First-principles data

compound; space group; method; formation energy [eV per atom]; observed
Cu₂Al; C2/c, #15; PET-OMAD-S (machine-learned potential); -0.22; Cu2Al (γ): formation enthalpy -68.9 kJ/mol
AuCuGaAl; F4̄3m, #216; PET-OMat-S (machine-learned potential); -0.08; -